Formula & Case & Functional & Remark & Longitudinal surface stress along the 7.17 Å edge of the surface cell (negative if compressive) [N/m] & Surface stress f⊥ (perpendicular to the 7.17 Å cell edge, positive for tension) [N/m] & Magnitude of the surface shear stress along the 7.17 Å cell edge [N/m] \\
\hline
freestanding ZrO2 membrane with (111) faces and 5 cation layers, derived from the polar oIII polymorph (Pca2_1) & polar axis c, with 1 × (NH2⁻ added on the positive face and H⁺ added on the negative face) per 46 Å² cell & r2SCAN+rVV10 & not checked against measurements & 5.07 & 2.45 & 0.07 \\